Calculated properties

With r²SCAN, we obtain for a (010)-oriented surface of Y₅ZrN₆ (space group #12) (5.1 Å thick film) a density of states within about 0.2 eV of the Fermi energy of 0.246 states/eV per atom.

Calculations on a (110)-oriented surface of TiTaNbMo₆ (space group #42) (8.6 Å thick film) with GGA-PBEsol yield a density of states within about 0.2 eV of the Fermi energy of 0.904 states/eV per atom.

Calculations on a (110) thin film of ordered MgZr₀.₅Ti₀.₅ (t ≈ 8 Å, outermost Mg atoms replaced with Zn) with GGA-PBEsol yield a density of states within about 0.2 eV of the Fermi energy of 1.031 states/eV per atom.

With GGA-PBEsol, we obtain for VCo₃Ga₂ (space group #123) a density of states within about 0.2 eV of the Fermi energy of 0.731 states/eV per atom, a Hill shear modulus of 95.31 GPa, an E_VRH of 249.2 GPa, a C11 of 328.2 GPa, a C12 of 139.3 GPa and a C13 of 181.8 GPa.

With DFT-LDA, we obtain for a (100)-oriented surface of BaMg₂Si₂ (space group #139) (13.8 Å thick film) a density of states within about 0.2 eV of the Fermi energy of 0.380 states/eV per atom.

With HSE, we obtain for a (101)-oriented surface of Sc₅Si₃ (space group #140) (7.1 Å thick film) a density of states within about 0.2 eV of the Fermi energy of 0.618 states/eV per atom.

With HSE, we obtain for a (110)-oriented surface of Ba₂Cd (space group #139) (17.8 Å thick film) a density of states within about 0.2 eV of the Fermi energy of 0.917 states/eV per atom.

Calculations on a (112̄0)-oriented surface of MgYRh₄Sb₂ (space group #166) (11.1 Å thick film) with r²SCAN yield a density of states within about 0.2 eV of the Fermi energy of 0.557 states/eV per atom.